WC run on SrCa4Mg (P4/mmm, #123) finished: volume per atom = 39.2 Å³ per atom
LDA run on Cs2PbI2At2 (I4/mmm, #139), at 1.5 GPa finished: volume per atom = 46.7 Å³ per atom